DFT results

When the gas-phase ion-pair formation e⁻ + Mo(NtBu)Cl2 → MoCl2⁻ + NtBu⁺ (rearranged) + e⁻ is calculated with B2GP-PLYP-D3(BJ)//ωB97X-D3(BJ) (remark: not checked against measurements), the thermochemical threshold energy at 0 K is 8.93 eV. When the gas-phase dissociative ionization e⁻ + HfCl(NH3) → HfCl⁺ + NH3 + 2 e⁻ is calculated with r2SCAN-D4//ωB97X-D3(BJ) (remark: not checked against measurements), the thermochemical threshold energy at 0 K is 8.02 eV. When the gas-phase DEA reaction GeFCl2 + e⁻ → GeCl2⁻ + F is calculated with r2SCAN-D4//ωB97X-D3(BJ) (remark: not checked against measurements), the thermochemical threshold energy at 0 K is 1.82 eV. When the gas-phase dissociative ionization e⁻ + tBuBr → CH3CBr(CH2)CH3⁺ (rearranged) + H + 2 e⁻ (parent molecule: tert-butyl bromide) is calculated with ωB97M-V//ωB97X-D3(BJ), the thermochemical threshold energy at 0 K is 11.05 eV. When the gas-phase dissociative ionization e⁻ + Sb(vinyl)Cl2 → Sb(vinyl)Cl⁺ + Cl + 2 e⁻ is calculated with B2GP-PLYP-D3(BJ)//ωB97X-D3(BJ) (remark: not checked against measurements), the thermochemical threshold energy at 0 K is 11.04 eV. When the gas-phase dissociative electron attachment e⁻ + WF2(OH) → WF(OH)⁻ + F is calculated with PBE0-D3(BJ)//ωB97X-D3(BJ) (remark: not checked against measurements; a ground state's spin is unsure), the thermochemical threshold energy at 0 K is 4.67 eV. We ran B2GP-PLYP-D3(BJ)//ωB97X-D3(BJ) on the gas-phase dissociative electron attachment e⁻ + BF2(OH2) → BF(OH2)⁻ (as loosely held pieces) + F (remark: not checked against measurements) and found that its thermochemical threshold energy at 0 K is 2.59 eV. We ran PBE0-D3(BJ)//ωB97X-D3(BJ) on the gas-phase dissociative ionization e⁻ + TiCl4(SMe2) → TiCl3(SMe2)⁺ + Cl + 2 e⁻ (remark: not checked against measurements) and found that its thermochemical threshold energy at 0 K is 10.41 eV. We ran B2GP-PLYP-D3(BJ)//ωB97X-D3(BJ) on the gas-phase electron-impact dissociative ionization InH3(CO) + e⁻ → H⁺ + InH2(CO) + 2e⁻ (remark: not checked against measurements) and found that its thermochemical threshold energy at 0 K is 16.57 eV. When e + WCl3Br2 → Br + WCl3Br+ + 2e (dissociative ionization, gas phase) is calculated with B2GP-PLYP-D3(BJ)//ωB97X-D3(BJ) (remark: not checked against measurements), the thermochemical threshold energy at 0 K is 10.18 eV. When the gas-phase dissociative electron attachment e⁻ + Nb(O)Me3 → NbMe3⁻ + O is calculated with PBE0-D3(BJ)//ωB97X-D3(BJ) (remark: not checked against measurements), the thermochemical threshold energy at 0 K is 7.13 eV. We ran CCSD(T)//ωB97X-D3(BJ) on the gas-phase dissociative electron attachment e⁻ + PhCOOH → C7H5O2⁻ (SMILES [O]C(=O)c1ccccc1) + H (parent molecule: benzoic acid) (remark: not checked against measurements) and found that its thermochemical threshold energy at 0 K is 1.07 eV. We ran ωB97M-V//ωB97X-D3(BJ) on the gas-phase dissociative electron attachment e⁻ + SiH3(StBu) → SiH3 + StBu⁻ (remark: not checked against measurements) and found that its thermochemical threshold energy at 0 K is 1.61 eV. When the gas-phase dissociative electron attachment e⁻ + TeHPh → TeH + Ph⁻ is calculated with B2GP-PLYP-D3(BJ)//ωB97X-D3(BJ) (remark: not checked against measurements), the thermochemical threshold energy at 0 K is 1.66 eV. When the gas-phase dissociative ionization e⁻ + NHEt → MeCH=NH⁺ + H + 2 e⁻ (parent molecule: ethylaminyl radical) is calculated with ωB97M-V//ωB97X-D3(BJ) (remark: not checked against measurements), the thermochemical threshold energy at 0 K is 10.50 eV. When the gas-phase dissociative electron attachment e⁻ + Me2S2 → CH3SSCH2⁻ + H (parent molecule: dimethyl disulfide) is calculated with ωB97M-V//ωB97X-D3(BJ) (remark: not checked against measurements), the thermochemical threshold energy at 0 K is 2.58 eV. We ran B2GP-PLYP-D3(BJ)//ωB97X-D3(BJ) on the gas-phase dissociative ionization e⁻ + Co(EtCp)H → Co(EtCp) + H⁺ + 2 e⁻ (remark: not checked against measurements) and found that its thermochemical threshold energy at 0 K is 16.23 eV. We ran B2GP-PLYP-D3(BJ)//ωB97X-D3(BJ) on the gas-phase dissociative electron attachment e⁻ + InMe(NEt2) → In(NEt2) + CH3⁻ (remark: not checked against measurements) and found that its thermochemical threshold energy at 0 K is 0.69 eV. When the gas-phase ion-pair formation e⁻ + B(vinyl) → B⁺ + C2H3⁻ + e⁻ is calculated with B2GP-PLYP-D3(BJ)//ωB97X-D3(BJ) (remark: not checked against measurements), the thermochemical threshold energy at 0 K is 12.07 eV. We ran CCSD(T)//ωB97X-D3(BJ) on the gas-phase dissociative ionization e⁻ + MoOFCl → MoFCl⁺ + O + 2 e⁻ (remark: not checked against measurements; some of this molecule's thresholds have a large triples correction) and found that its thermochemical threshold energy at 0 K is 15.56 eV. We ran B2GP-PLYP-D3(BJ)//ωB97X-D3(BJ) on the gas-phase electron-impact dissociative ionization PbF + e⁻ → F⁺ + Pb + 2e⁻ (remark: not checked against measurements; an atom's spin-orbit lowering may be too small) and found that its thermochemical threshold energy at 0 K is 21.48 eV. We ran ωB97M-V//ωB97X-D3(BJ) on the polar dissociation of an isolated CoHCl molecule to CoH⁺ and Cl⁻ by electron impact (remark: not checked against measurements) and found that its thermochemical threshold energy at 0 K is 8.41 eV. We ran PBE0-D3(BJ)//ωB97X-D3(BJ) on the gas-phase dissociative ionization e⁻ + RhCp(C2H4)(CO) → RhCp(CO)⁺ + C2H4 + 2 e⁻ (remark: not checked against measurements) and found that its thermochemical threshold energy at 0 K is 8.83 eV. We ran B2GP-PLYP-D3(BJ)//ωB97X-D3(BJ) on the polar dissociation of an isolated CH3CHF molecule to CH3CF⁺ and H⁻ by electron impact (parent molecule: 1-fluoroethyl radical) (remark: not checked against measurements) and found that its thermochemical threshold energy at 0 K is 12.12 eV. We ran B2GP-PLYP-D3(BJ)//ωB97X-D3(BJ) on the polar dissociation of an isolated IrO2I molecule to IrOI⁺ and O⁻ by electron impact (remark: not checked against measurements; a ground state's spin is unsure) and found that its thermochemical threshold energy at 0 K is 13.55 eV. When the gas-phase dissociative ionization e⁻ + AlCl2(OPh) → AlCl2⁺ + OPh + 2 e⁻ is calculated with ωB97M-V//ωB97X-D3(BJ) (remark: not checked against measurements), the thermochemical threshold energy at 0 K is 11.87 eV. We ran B2GP-PLYP-D3(BJ)//ωB97X-D3(BJ) on the gas-phase dissociative ionization e⁻ + Hguan → CH3CHNC(N(CH3)2)NHCH(CH3)2 + CH3⁺ + 2 e⁻ (parent molecule: N,N'-diisopropyl-N'',N''-dimethylguanidine) (remark: this method's mean absolute error is over its lab check's limit) and found that its thermochemical threshold energy at 0 K is 12.96 eV. When e + WCl(NH2) → Cl + W(NH2)+ + 2e (dissociative ionization, gas phase) is calculated with ωB97M-V//ωB97X-D3(BJ) (remark: not checked against measurements; a ground state's spin is unsure), the thermochemical threshold energy at 0 K is 11.49 eV. We ran CCSD(T)//ωB97X-D3(BJ) on the gas-phase DEA reaction ClO3 + e⁻ → ClO2⁻ + O (remark: not checked against measurements) and found that its thermochemical threshold energy at 0 K is -0.64 eV. We ran B2GP-PLYP-D3(BJ)//ωB97X-D3(BJ) on the gas-phase dissociative ionization e⁻ + ZrCl2(NMe2) → ZrCl(NMe2) + Cl⁺ + 2 e⁻ (remark: not checked against measurements; a ground state's spin is unsure) and found that its thermochemical threshold energy at 0 K is 18.38 eV. When the gas-phase dissociative electron attachment e⁻ + Ga(CH2SiMe3)Cl2 → Ga(CH2SiMe3)Cl⁻ + Cl is calculated with r2SCAN-D4//ωB97X-D3(BJ) (remark: not checked against measurements), the thermochemical threshold energy at 0 K is 2.41 eV. When the gas-phase dissociative ionization e⁻ + AlMe(OH)2 → Al(OH)2 + CH3⁺ + 2 e⁻ is calculated with B2GP-PLYP-D3(BJ)//ωB97X-D3(BJ) (remark: not checked against measurements), the thermochemical threshold energy at 0 K is 13.30 eV.